| Formula | System | Method | Remark | Result |
|---|---|---|---|---|
| an O vacancy near the interface of amorphous ZrO2 on amorphous Al2O3 | 2.0 Å into the amorphous Al2O3 from interface 2, at a site bonded to 3 Al + 1 Zr | HSE06 | one site in one model; a metastable level; includes a wider rearrangement of the stack; not converged with the cell's size; a lower structure may be missing; this method missed its lab check | thermodynamic charge-state transition energy (+2/+1) measured from the valence band top of amorphous ZrO2 4.57 eV; CTL (+2/+1) depth below the a-ZrO2 CBM 0.50 eV; thermodynamic charge-state transition energy (+2/+1) measured from the valence band top of amorphous Al2O3 4.23 eV; CTL (+2/+1) depth below the a-Al2O3 CBM 1.20 eV |
| an O vacancy near the interface of amorphous ZrO2 on amorphous SiO2 | 5.6 Å into the amorphous ZrO2 from interface 1, at a site bonded to 3 Zr | TASK | one site in one model; the glass itself may hold the carrier; the same calculation in HSE06 missed its lab check | thermodynamic charge-state transition energy (+1/0) measured from the valence band top of amorphous ZrO2 4.24 eV |